DFT results

| Crystal | Symmetry | System | Theory | Remark | Result |
|---|---|---|---|---|---|
| WPt3Cu2 | P4/mmm | (101) surface, 5.4 Å film | PBEsol | - | electronic DOS in a window of about ±0.2 eV centered on the Fermi energy 0.777 states/eV per atom |
| WMo2Se2Te4 | No. 187 | neutral H interstitial (H_i), 36-atom simulation cell, with respect to the elemental phases | OFR2 | doubtful: it includes the strain energy of another functional's geometry | formation enthalpy 0.5 eV |